DFT results

optB88-vdW//r2SCAN+rVV10 run on bare Ru(0001), reaction [C2H2N3]H* + Hf(NMe2)4 → [C2H2N3]Hf(NMe2)3* + HNMe2 (Hf(NMe2)4 = tetrakis(dimethylamido)hafnium) at a full inhibitor layer of 1,2,4-triazole (bound by triazole → C2H3N3*; 3.8 per nm²), less one molecule per cell,, 1.57 nm² cell (remark: not checked against measurements) finished: reaction energy (from the separated reactants to the adsorbed products) = -1.48 eV